Computed values

cubic YOF (F-43m) by DFT (r2SCAN) → elastic modulus c$_{11}$ 304 GPa, elastic modulus c$_{12}$ 82.2 GPa, elastic modulus c$_{44}$ 56.3 GPa
La2Al2GeS8 (Cmc21) by DFT (r2SCAN) → elastic modulus c$_{11}$ 115 GPa, elastic modulus c$_{12}$ 48.5 GPa, elastic modulus c$_{13}$ 32.3 GPa, elastic modulus c$_{22}$ 105 GPa, elastic modulus c$_{23}$ 29.0 GPa, elastic modulus c$_{33}$ 64.7 GPa
Be2Si2As3P (C2) by DFT (r2SCAN) → elastic modulus c$_{44}$ 80.8 GPa, elastic modulus c$_{55}$ 61.5 GPa, elastic modulus c$_{66}$ 81.1 GPa, elastic modulus c$_{15}$ -15.0 GPa, elastic modulus c$_{25}$ 0.8 GPa, elastic modulus c$_{35}$ 15.1 GPa
half-Heusler TbNiSb by DFT (r2SCAN) → elastic modulus c$_{11}$ 210 GPa, elastic modulus c$_{12}$ 44.7 GPa, elastic modulus c$_{44}$ 50.7 GPa
Na$_2$ZnGe$_2$S$_6$ (Cc) by DFT (r2SCAN) → elastic modulus c$_{46}$ 2.2 GPa
TeSe$_2$ (C2) by r2SCAN+rVV10 and r2SCAN → elastic modulus c$_{11}$ 23.7 GPa, elastic modulus c$_{12}$ 10.2 GPa, elastic modulus c$_{13}$ 24.0 GPa, elastic modulus c$_{22}$ 27.1 GPa, elastic modulus c$_{23}$ 20.9 GPa, elastic modulus c$_{33}$ 80.1 GPa
ZnGaAlS$_4$ (I-4) by DFT (r2SCAN) → elastic modulus c$_{16}$ 1.2 GPa
ZrGeTe4 (Cmc21) by r2SCAN+rVV10 and r2SCAN → elastic modulus c$_{44}$ 18.8 GPa, elastic modulus c$_{55}$ 22.1 GPa, elastic modulus c$_{66}$ 15.2 GPa
WSeS (P-6m2) by r2SCAN+rVV10 and r2SCAN → elastic modulus c$_{11}$ 230 GPa, elastic modulus c$_{12}$ 50.1 GPa, elastic modulus c$_{13}$ 10.5 GPa, elastic modulus c$_{33}$ 48.9 GPa, elastic modulus c$_{44}$ 16.2 GPa
chalcopyrite ZnSiSb$_2$ by r2SCAN+rVV10 and r2SCAN → elastic modulus c$_{11}$ 92.5 GPa, elastic modulus c$_{12}$ 42.8 GPa, elastic modulus c$_{13}$ 44.2 GPa, elastic modulus c$_{33}$ 91.0 GPa, elastic modulus c$_{44}$ 45.5 GPa, elastic modulus c$_{66}$ 44.5 GPa
Ag$_3$CrO$_4$F (P-43m) by DFT (r2SCAN) → elastic modulus c$_{11}$ 82.5 GPa, elastic modulus c$_{12}$ 73.6 GPa, elastic modulus c$_{44}$ 7.7 GPa
GeO2 (I-4m2) by DFT (r2SCAN) → elastic modulus c$_{11}$ 51.7 GPa, elastic modulus c$_{12}$ 29.2 GPa, elastic modulus c$_{13}$ 11.8 GPa, elastic modulus c$_{33}$ 42.8 GPa, elastic modulus c$_{44}$ 23.1 GPa, elastic modulus c$_{66}$ 16.7 GPa
TmFeO3 (P63cm) by r2SCAN+U and PBEsol+U → elastic modulus c$_{11}$ 259 GPa, elastic modulus c$_{12}$ 126 GPa, elastic modulus c$_{13}$ 138 GPa, elastic modulus c$_{33}$ 320 GPa, elastic modulus c$_{44}$ 101 GPa
Co$_2$Mn$_3$O$_8$ (Pmn2$_1$) by r2SCAN+U and PBEsol+U → elastic modulus c$_{11}$ 351 GPa, elastic modulus c$_{12}$ 120 GPa, elastic modulus c$_{13}$ 99.2 GPa, elastic modulus c$_{22}$ 327 GPa, elastic modulus c$_{23}$ 102 GPa, elastic modulus c$_{33}$ 214 GPa
Bi$_6$TiV$_2$O$_{16}$ (C2) by DFT (r2SCAN) → elastic modulus c$_{46}$ 4.5 GPa
CaIn$_2$ZrO$_6$ (R3) by DFT (r2SCAN) → elastic modulus c$_{15}$ 6.4 GPa
BaFeF$_4$ (Cmc2$_1$) by PBEsol+U → elastic modulus c$_{11}$ 143 GPa, elastic modulus c$_{12}$ 39.3 GPa, elastic modulus c$_{13}$ 54.9 GPa, elastic modulus c$_{22}$ 74.7 GPa, elastic modulus c$_{23}$ 37.8 GPa, elastic modulus c$_{33}$ 65.7 GPa
MgCdSe2 (Pmc21) by r2SCAN+rVV10 and r2SCAN → elastic modulus c$_{44}$ 13.4 GPa, elastic modulus c$_{55}$ 13.4 GPa, elastic modulus c$_{66}$ 14.5 GPa
Ag$_2$CdSnSeS$_3$ (Cm) by r2SCAN+rVV10 and r2SCAN → elastic modulus c$_{44}$ 18.1 GPa, elastic modulus c$_{55}$ 14.8 GPa, elastic modulus c$_{66}$ 6.1 GPa, elastic modulus c$_{15}$ 0.6 GPa, elastic modulus c$_{25}$ 1.6 GPa, elastic modulus c$_{35}$ 1.5 GPa
K$_2$NdP$_5$O$_{15}$ (Cc) by DFT (r2SCAN) → elastic modulus c$_{11}$ 84.4 GPa, elastic modulus c$_{12}$ 39.8 GPa, elastic modulus c$_{13}$ 37.5 GPa, elastic modulus c$_{22}$ 74.5 GPa, elastic modulus c$_{23}$ 28.8 GPa, elastic modulus c$_{33}$ 103 GPa
Ba3CaMo2O9 (C2) by r2SCAN+U and HSE06 → elastic modulus c$_{46}$ 7.4 GPa
Ba$_3$Y$_4$O$_9$ (R32) by DFT (r2SCAN) → elastic modulus c$_{11}$ 191 GPa, elastic modulus c$_{12}$ 85.7 GPa, elastic modulus c$_{13}$ 56.9 GPa, elastic modulus c$_{33}$ 211 GPa, elastic modulus c$_{44}$ 38.9 GPa, elastic modulus c$_{14}$ -3.3 GPa
Sr$_2$AlVO$_5$ (Ima2) by r2SCAN+U and HSE06 → elastic modulus c$_{44}$ 75.1 GPa, elastic modulus c$_{55}$ 66.8 GPa, elastic modulus c$_{66}$ 74.8 GPa
BaAsSe$_2$ (C2) by r2SCAN+rVV10 and r2SCAN → elastic modulus c$_{46}$ 0.6 GPa
HgCd7Te8 (F-43m) by r2SCAN+rVV10 and r2SCAN → elastic modulus c$_{11}$ 53.4 GPa, elastic modulus c$_{12}$ 37.7 GPa, elastic modulus c$_{44}$ 19.4 GPa
YAl3N4 (Cm) by DFT (r2SCAN) → elastic modulus c$_{11}$ 263 GPa, elastic modulus c$_{12}$ 108 GPa, elastic modulus c$_{13}$ 121 GPa, elastic modulus c$_{22}$ 300 GPa, elastic modulus c$_{23}$ 109 GPa, elastic modulus c$_{33}$ 282 GPa
In$_2$Te$_3$ (Imm2) by r2SCAN+rVV10 and r2SCAN → elastic modulus c$_{44}$ 18.5 GPa, elastic modulus c$_{55}$ 19.1 GPa, elastic modulus c$_{66}$ 6.5 GPa
ScIn(PO$_4$)$_2$ (I-4m2) by DFT (r2SCAN) → elastic modulus c$_{11}$ 280 GPa, elastic modulus c$_{12}$ 45.0 GPa, elastic modulus c$_{13}$ 129 GPa, elastic modulus c$_{33}$ 417 GPa, elastic modulus c$_{44}$ 87.6 GPa, elastic modulus c$_{66}$ 31.1 GPa
epsilon-InSe by r2SCAN+rVV10 and r2SCAN → elastic modulus c$_{11}$ 70.7 GPa, elastic modulus c$_{12}$ 24.7 GPa, elastic modulus c$_{13}$ 12.7 GPa, elastic modulus c$_{33}$ 32.3 GPa, elastic modulus c$_{44}$ 9.9 GPa
Ru2AsP3 (Pm) by DFT (r2SCAN) → elastic modulus c$_{46}$ -1.2 GPa
ordered Mg$_{0.5}$Cd$_{0.25}$Zn$_{0.25}$O (I-42m) by DFT (r2SCAN) → elastic modulus c$_{11}$ 154 GPa, elastic modulus c$_{12}$ 114 GPa, elastic modulus c$_{13}$ 114 GPa, elastic modulus c$_{33}$ 141 GPa, elastic modulus c$_{44}$ 62.9 GPa, elastic modulus c$_{66}$ 61.3 GPa
Sn3GeO5 (P21) by DFT (r2SCAN) → elastic modulus c$_{44}$ 25.8 GPa, elastic modulus c$_{55}$ 22.1 GPa, elastic modulus c$_{66}$ 35.7 GPa, elastic modulus c$_{15}$ 1.1 GPa, elastic modulus c$_{25}$ -2.3 GPa, elastic modulus c$_{35}$ -4.4 GPa